Computed values

- B31 NiSi, (100) slab, 10.3 Å film: GGA-PBEsol surface formation energy 2.44 J m⁻²
- Ga2PAs (No. 156), (11-20) slab, 7.8 Å film: LDA (remark: doubtful: it includes the strain energy of another functional's geometry) surface formation energy 0.80 J m⁻²
- GaIn4As5 (No. 44), (100) slab, 6.5 Å film: CHGNet 0.3.0 (machine-learned potential) surface formation energy 0.18 J m⁻²
- YSc2InN4 (I-4m2), (100) surface, 4.6 Å film: GGA-PBEsol surface formation energy 1.00 J m⁻²